compound  space group  system  method  remark  result
Ti$_3$PbO  Pm$\bar{3}$m  lattice parameters set to Ti$_3$SnO values  HSE06  -  DOS near E$_F$ (about ±0.2 eV) 0.364 states/eV per atom; spin polarization near E$_F$ -9.74 %; largest on-site spin moment 0.925 μB
CoCu$_3$Ti$_3$Al  C222  -  PBEsol  -  magnetic moment 0.18 Bohr magnetons per atom
Re$_2$GaC  P6$_3$/mmc  -  rSCAN  -  DOS near E$_F$ (about ±0.2 eV) 0.765 states/eV per atom
InAl5SbAs5  P3m1  -  HSE06  -  m$_e$* 0.18 mₑ
Ni$_2$InBi  P4mm  -  PET-OMat-S (machine-learned potential)  without LO-TO splitting  highest phonon wavenumber at q = 0 (without LO–TO splitting) 190 1/cm
La2Pt4Al3Si  P-4m2  -  OFR2  -  DOS near E$_F$ (about ±0.2 eV) 0.561 states/eV per atom
TaCo$_4$Al$_5$  P4/mmm  -  r2SCAN  -  a-axis length 2.828 Å; c lattice constant 15.37 Å; mass density 7.454 g/cm^3; average distance from each atom to its closest neighbor 2.484 Å
Cu$_2$SiS$_4$  I$\bar{4}$2m  lattice parameters set to Cu$_2$SiSe$_4$ values  PBEsol+DMFT  -  maximum long-time d-shell magnetic moment in the paramagnetic phase 0.055 μB; largest unscreened (instantaneous) d-shell local moment 0.497 μB; QP mass enhancement 1.030
Cr$_2$Pt$_3$Cu  P4/mmm  -  PET-OMat-S (machine-learned potential)  -  lowest q = 0 optical phonon frequency ν$_{opt}$ (minus sign if imaginary) 66.38 1/cm
Ca$_2$Ir$_2$Al$_7$Cd  P2/m  -  HSE06  -  calculated energy band gap 0.00 eV
tetragonal TiRh  -  under biaxial strain of -1% in the (001) plane  r2SCAN+rVV10  -  DOS near E$_F$ (about ±0.2 eV) 1.111 states/eV per atom; average Fermi velocity 3.843 10⁵ m/s; strain-induced change in total energy 1.875 meV per atom; average in-plane stress (σ$_{xx}$ + σ$_{yy}$)/2 (tensile > 0) -2.382 GPa
Sc$_2$AsTe  P6$_3$/mmc  -  rev-vdW-DF2  doubtful: it includes the strain energy of another functional's geometry  ΔH$_f$ -1.39 eV/atom